Calculated properties

Q: What does PBEsol give for GeSi4C5 (Imm2, #44) (remark: doubtful)?
A: The electron band mass is 0.29 mₑ.

Task: estimate the r2SCAN result for Mg3NbSbO8 (R3m).
Answer: electron band mass 0.41 mₑ

Task: estimate the PBEsol+U result for AgZnVSO3 (P1, #1).
Answer: electron band mass 1.78 mₑ

Task: estimate the r2SCAN result for RuP4 (C2221).
Answer: electron band mass 0.33 mₑ

Q: What does vdW-DF3-opt2 give for BeZn2S3 (Imm2, #44)?
A: The electron band mass is 0.22 mₑ.

Q: What does PBEsol give for CsNaCdTe2 (I-4m2, #119)?
A: The electron band mass is 0.15 mₑ.

Q: What does GLLB-SC give for Ba4SSe3 (P4/mmm, #123) (remark: doubtful)?
A: The electron band mass is 0.44 mₑ.

Task: estimate the PBEsol result for Ti2Pt2InBi (I-42d, #122) (remark: doubtful).
Answer: electron band mass 0.66 mₑ

Task: estimate the mBJ result for CaPb2I6 (C2/m, #12).
Answer: electron band mass 0.56 mₑ

Task: estimate the PBEsol result for RbMgCuSe2 (Cmme, #67) (remark: doubtful).
Answer: electron band mass 0.32 mₑ

Task: estimate the SCAN+rVV10 result for Li3Hg2In3Te8 (P-4, #81).
Answer: electron band mass 0.12 mₑ

Task: estimate the PBEsol result for ScLuO3 (P-6m2).
Answer: electron band mass 0.43 mₑ

Q: What does r2SCAN give for Ca2Al2S5 (Ima2, #46)?
A: The electron band mass is 0.44 mₑ.

Task: estimate the mBEEF result for NaLi2AuI4 (I-42m).
Answer: electron band mass 0.46 mₑ

Q: What does rev-vdW-DF2 give for B4PAsSb2 (Pmm2, #25) (remark: doubtful: the gap is so narrow that the bands may be inverted)?
A: The electron band mass is 0.34 mₑ.

Q: What does PBEsol give for Ca3MgC8 (Immm)?
A: The electron band mass is 0.47 mₑ.